Cl-covered m-HfO₂(-111) (terminal: 2.3 nm⁻², bridging: 6.9 nm⁻²), tricarbonyl(2,3-dimethylbutadiene)ruthenium adsorbed, supercell area of 1.31 nm² / transition-state theory on ωB97M-V//r2SCAN+rVV10 (remark: not checked against measurements; includes the strain of a crowded layer) / log10 of the rate constant of molecular desorption in s⁻¹ (150 °C): 11.1 / log10 of the rate constant of molecular desorption in s⁻¹ (250 °C): 12.4
clean TiN(100) surface, (cyclopentadienyl)tris(dimethylamido)zirconium adsorbed on a full inhibitor layer of butanethiol (bound by BuSH → C4H9S* + ½ H2; 5.6 per nm²), supercell area of 1.78 nm² / transition-state theory on optB88-vdW//r2SCAN+rVV10 (remark: not checked against measurements; the reference layer relaxed to a lower form; with estimated vibrations) / log10 of the rate constant of molecular desorption in s⁻¹ (150 °C): 11.3 / log10 of the rate constant of molecular desorption in s⁻¹ (250 °C): 12.8